Simulation summary

formula & symmetry & system & functional & remark & E$_f$ [eV] \\
\hline
FeSi-type OsSi & No. 198 & neutral $\mathrm{V_{Os}}$, 32-atom cell, Si-rich & PET-OMat-S (machine-learned potential) & - & -0.44 \\
ordered Ge$_{0.625}$Si$_{0.375}$ & No. 156 & neutral $\mathrm{V_{Si}}$ (site 3 of 3), 32-atom cell, Ge-rich & PET-OMAD-S (machine-learned potential) & - & 2.49 \\
vacancy-ordered double perovskite PdCs$_2$I$_6$ & - & neutral $\mathrm{V_{Pd}}$, 36-atom cell, from the pure elements & PBEsol & - & 3.01 \\
Ga$_3$TiN$_4$ & No. 221 & neutral $\mathrm{V_{Ti}}$, 32-atom cell, from the pure elements & SevenNet-l3i5 (machine-learned potential) & - & 2.64 \\
WNbS$_4$ & No. 187 & neutral $\mathrm{O_{i}}$, 24-atom cell, from the pure elements & r2SCAN & doubtful: it includes the strain energy of another functional's geometry & -0.02 \\
MoN & No. 194 & neutral $\mathrm{N_{i}}$, 32-atom cell, N-rich & PET-OMAD-S (machine-learned potential) & - & 2.62 \\
PbSnAg$_5$O$_6$ & No. 149 & neutral $\mathrm{V_{O}}$, 26-atom cell, from the pure elements & LDA & doubtful: it includes the strain energy of another functional's geometry & 2.47 \\
scheelite NbLaO$_4$ & - & neutral $\mathrm{V_{O}}$, 24-atom cell, from the pure elements & PBEsol & - & 6.10 \\
Ge$_4$SnC$_3$ & No. 156 & neutral $\mathrm{V_{C}}$ (site 3 of 3), 32-atom cell, from the pure elements & PBE & doubtful & 0.18 \\
HfN & No. 194 & neutral $\mathrm{V_{Hf}}$, under -3% of biaxial strain in the (0001) plane, 36-atom cell, Hf-rich & MACE-MPA-0 (machine-learned potential) & - & 2.80 \\
AlSb & No. 156 & neutral $\mathrm{V_{Sb}}$, under +1% of biaxial strain in the (0001) plane, 36-atom cell, Al-rich & PBE+D3 & doubtful: it includes the strain energy of another functional's geometry & 3.44 \\
BeGePAs & No. 160 & neutral $\mathrm{Be_{Ge}}$, 28-atom cell, from the pure elements & PBEsol & - & 0.16 \\
rock-salt PbSe & No. 225 & neutral $\mathrm{Li_{i}}$, 32-atom cell, from the pure elements & PET-OMAD-S (machine-learned potential) & - & -0.81 \\
Al$_3$Ga$_4$Sb$_7$ & No. 160 & neutral $\mathrm{Sb_{Ga}}$ (site 4 of 4), 42-atom cell, from the pure elements & PBEsol & doubtful: it relaxed to a cell whose proportions differ from the given one's by over 8% & 1.74 \\
BSbO$_4$ & No. 82 & neutral $\mathrm{V_{B}}$, 24-atom cell, from the pure elements & r2SCAN+D4 & doubtful: it includes the strain energy of another functional's geometry & 11.01 \\
ordered Ge$_{0.4}$Si$_{0.6}$ & No. 44 & neutral $\mathrm{V_{Si}}$ (site 1 of 6), 30-atom cell, Ge-rich & PBE & - & 3.48 \\